monoclinic Y2Ir2Ga in #15 was studied in DFT (r2SCAN) (remark: metallic, and in good metals electrons carry most of the heat), where its B/G ratio equals 3.13, its longitudinal acoustic velocity equals 4.09 km/s, its transverse sound velocity equals 1.93 km/s, its average sound velocity equals 2.18 km/s, its Debye temperature θ_D equals 238 K and its glass limit of κ_lat equals 0.60 W/mK.
La2ScRh3Ge4 in P-4m2 was studied in DFT (r2SCAN) (remark: metallic, and in good metals electrons carry most of the heat), where its B/G ratio equals 3.03, its longitudinal acoustic velocity equals 4.68 km/s, its transverse sound velocity equals 2.24 km/s, its average sound velocity equals 2.52 km/s, its Debye temperature θ_D equals 278 K and its glass limit of κ_lat equals 0.70 W/mK.
orthorhombic CaAu2Si in #63 was studied in DFT (r2SCAN) (remark: metallic, and in good metals electrons carry most of the heat), where its B/G ratio equals 3.57, its longitudinal acoustic velocity equals 3.63 km/s, its transverse sound velocity equals 1.64 km/s, its average sound velocity equals 1.85 km/s, its Debye temperature θ_D equals 200 K and its glass limit of κ_lat equals 0.51 W/mK.
ErSeI in Pmmn was studied in r2SCAN+rVV10, where its B/G ratio equals 1.34, its longitudinal acoustic velocity equals 2.70 km/s, its transverse sound velocity equals 1.65 km/s, its average sound velocity equals 1.82 km/s, its Debye temperature θ_D equals 167 K and its glass limit of κ_lat equals 0.32 W/mK.